DFT results

We ran DFT-PBEsol on ordered Mo0.5W0.5O2 in Cmmm, No. 65 and found that its E_form is -2.01 eV atom⁻¹. When HfWO5 in Pm, No. 6 (+1.2% uniaxial strain along [001]) is calculated with DFT-r2SCAN, the longest center-to-vertex distance in the Hf coordination polyhedron is 2.163 angstrom and the average transverse strain is -0.221 %. We ran revPBE+D3(BJ) on a sheet of AuCl (on the lattice of AuBr) and found that its conduction band minimum below the vacuum level is 3.69 eV. We ran rVV10 on ZrNBr in Pmmn, No. 59 and found that its hole effective mass (harmonic mean over directions) is 0.736 m₀. When Au2SiP2 in Cmcm, No. 63 is calculated with DFT-PBE, the V/N is 20.0 Å^3/atom. When Sn3N4 in P31c, No. 159 is calculated with HSE06@PBE, the calculated bandgap is 1.44 eV. Measurements on Sn3N4 (γ, spinel, Fd-3m) find a band gap of 1.55 eV. When NiBi2 in P31m is calculated with DFT-PBE (remark: without LO-TO splitting), the highest Γ-point phonon frequency is 204 cm⁻¹. When ScGe2SbTe5 in P3m1, No. 156 is calculated with rev-vdW-DF2, the cell parameter a is 4.215 angstrom, the unit-cell parameter c is 17.05 angstrom, the ρ_calc is 6.014 g cm⁻³, the mean NN distance is 2.929 angstrom, the minimum first-shell coordination distance d_min of Sb is 2.973 angstrom and the longest center-to-vertex distance in the Sb coordination polyhedron is 3.270 angstrom. When Cd2MnO4 in Fmmm, No. 69 (at 2.5 GPa) is calculated with DFT-PBEsol, the largest on-site spin moment is 2.483 μB. When HfV2O6 in C2, No. 5 is calculated with PET-OMat-S (machine-learned potential), the softest optical mode frequency at q = 0 (negative if unstable) is 54.37 cm⁻¹. We ran DFT-PBEsol on ordered AlSb0.8As0.2 in R3m, No. 160 and found that its hole effective mass (harmonic mean over directions) is 0.182 m₀. When Hf3P2S3 in P-62m, No. 189 (+1% biaxial strain in the (0001) plane) is calculated with DFT-PBE, the density of states within about 0.2 eV of the Fermi energy is 0.138 states/eV per atom, the energy relative to the unstrained structure is 3.464 meV per atom and the average in-plane stress (σ_xx + σ_yy)/2 (tensile > 0) is 3.109 GPa.